Simulation summary

## (0001) Co1 Te3 surface (P-31m, #162), slab: large
r²SCAN results
energy of adsorption of COOH (r²SCAN meta-GGA): -0.46 eV
energy of adsorption of HCOO (r²SCAN meta-GGA): -0.51 eV
r²SCAN relative adsorption energy ΔΔE_ads(COOH − HCOO): 0.05 eV

## (010) Fe4 Mn1 N1 Se4 surface (P2/c, #13), slab: large
r²SCAN results
energy of adsorption of COOH (r²SCAN meta-GGA): 0.24 eV
energy of adsorption of HCOO (r²SCAN meta-GGA): -0.54 eV
r²SCAN relative adsorption energy ΔΔE_ads(COOH − HCOO): 0.79 eV